Calculated properties

At the HSE06 level, Ba2Sr2Cu in P4/mmm shows an electronic DOS in a window of about ±0.4 eV centered on the Fermi energy of 0.904 states/eV per atom.

According to r2SCAN+rVV10, a neutral titanium vacancy (V(Ti)) in TiMn2Al in P4/mmm (32 atoms/cell) (remark: doubtful) has an electronic DOS in a window of about ±0.4 eV centered on the Fermi energy of 0.628 states/eV per atom, a spin polarisation of the electronic states near the Fermi level of -35.23 %, a net spin magnetisation per cell of 31.23 μ_B and a largest atomic spin magnetic moment of 3.022 μ_B.

At the r²SCAN level, a cadmium-on-palladium substitution (Cd(Pd)) in Pd4Ag3Cu in C2/m (1 in every 16 substituted) shows an electronic DOS in a window of about ±0.4 eV centered on the Fermi energy of 0.458 states/eV per atom.

At the HSE06 level, a neutral gallium-on-nitrogen antisite (Ga(N)) in Sc3GaN in Pm-3m (35 atoms/cell) shows an electronic DOS in a window of about ±0.4 eV centered on the Fermi energy of 0.309 states/eV per atom.

According to HSE06+D3(BJ), an arsenic-on-sulfur substitution (As(S)) (site 2 of 5) in ordered HfS1.25Se0.5Te0.25 in Cm (1 in every 20 substituted) has an electronic DOS in a window of about ±0.4 eV centered on the Fermi energy of 0.066 states/eV per atom.

According to r²SCAN, a carbon-on-oxygen substitution (C(O)) (4-fold site) in güggenite (MgCu2O3) (1 in every 24 substituted) has an electronic DOS in a window of about ±0.4 eV centered on the Fermi energy of 0.365 states/eV per atom.

At the r2SCAN+D3(BJ) level, a ruthenium-on-silicon substitution (Ru(Si)) (site 1 of 3) in beta′-Mg9Si5 (1 in every 10 substituted) shows an electronic DOS in a window of about ±0.4 eV centered on the Fermi energy of 0.288 states/eV per atom.

At the SOGGA level, a germanium-on-silicon substitution (Ge(Si)) in CaAl2Si2 in P63/mmc (1 in every 12 substituted) shows an electronic DOS in a window of about ±0.4 eV centered on the Fermi energy of 0.218 states/eV per atom.

According to r²SCAN, a neutral silver-on-calcium antisite (Ag(Ca)) in CaAg4P2 in P42/mnm (28 atoms/cell) has an electronic DOS in a window of about ±0.4 eV centered on the Fermi energy of 0.183 states/eV per atom.

At the HSE06 level, a germanium-on-antimony substitution (Ge(Sb)) in SrCu2SnSb2 in P-3m1 (1 in every 8 substituted) shows an electronic DOS in a window of about ±0.4 eV centered on the Fermi energy of 0.194 states/eV per atom.

At the HSE06 level, a titanium-on-yttrium substitution (Ti(Y)) (8-fold site) in Y3Pd2Ga in P4/mmm (1 in every 12 substituted) shows an electronic DOS in a window of about ±0.4 eV centered on the Fermi energy of 0.511 states/eV per atom.

At the PBEsol level, an arsenic-on-titanium substitution (As(Ti)) in titanium disilicide (TiSi2) in P3212 (1 in every 9 substituted) shows an electronic DOS in a window of about ±0.4 eV centered on the Fermi energy of 0.421 states/eV per atom.

At the r²SCAN level, a tantalum-on-strontium substitution (Ta(Sr)) in SrRh2B2 in Fddd (1 in every 8 substituted) shows an electronic DOS in a window of about ±0.4 eV centered on the Fermi energy of 0.336 states/eV per atom.

According to PBEsol, V3RuTe6 in R-3 (remark: not the ground state) has an electronic DOS in a window of about ±0.4 eV centered on the Fermi energy of 0.878 states/eV per atom, a spin polarisation of the electronic states near the Fermi level of 58.62 %, an elastic modulus C11 of 55.96 GPa, an elastic modulus C12 of 69.90 GPa, an elastic modulus C13 of 55.51 GPa and an elastic modulus C33 of 106.0 GPa.

According to PBEsol, B substituting for C (next to 6 Ta) in Zr2Ta2MoC5 in Cm (1 in 15) has an electronic DOS in a window of about ±0.4 eV centered on the Fermi energy of 0.304 states/eV per atom.

According to HSE06+D3(BJ), a gallium-on-tin substitution (Ga(Sn)) in SnPt4Se10 in P-3m1 (1 in every 4 substituted) has an electronic DOS in a window of about ±0.4 eV centered on the Fermi energy of 0.085 states/eV per atom.

According to PBEsol, a magnesium-on-aluminum substitution (Mg(Al)) in A15 Mo3Al (1 in every 8 substituted) has an electronic DOS in a window of about ±0.4 eV centered on the Fermi energy of 0.422 states/eV per atom.

According to MGGAC, technetium(III) bromide (TcBr3) in Pmmn has an electronic DOS in a window of about ±0.4 eV centered on the Fermi energy of 0.847 states/eV per atom.

At the PBEsol level, a neutral Ni vacancy (site 2 of 3) in Y2Ni4AuAs3 in P-4m2 (30-atom cell) shows an electronic DOS in a window of about ±0.4 eV centered on the Fermi energy of 0.610 states/eV per atom.

At the PBEsol level, a neutral Cu vacancy (site 2 of 4) in AgCu8In3 in Cm (36-atom cell) shows an electronic DOS in a window of about ±0.4 eV centered on the Fermi energy of 0.381 states/eV per atom.

According to HSE06, ordered InP0.25Sb0.75 in R3m has an electronic DOS in a window of about ±0.4 eV centered on the Fermi energy of 0.044 states/eV per atom.

At the r2SCAN+SOC level, an yttrium-on-zirconium substitution (Y(Zr)) (15-fold site) in Zr3Pd2Zn7 in C2/m (1 in every 9 substituted) shows an electronic DOS in a window of about ±0.4 eV centered on the Fermi energy of 0.735 states/eV per atom.

According to r²SCAN, a neutral tellurium vacancy (V(Te)) (site 3 of 4) in TaWSe2Te2 in P3m1 (36 atoms/cell) has an electronic DOS in a window of about ±0.4 eV centered on the Fermi energy of 0.399 states/eV per atom.

According to r²SCAN, a palladium-on-rhodium substitution (Pd(Rh)) (next to 12 Rh) in YRh7 in Fm-3m (1 in every 28 substituted) has an electronic DOS in a window of about ±0.4 eV centered on the Fermi energy of 0.997 states/eV per atom.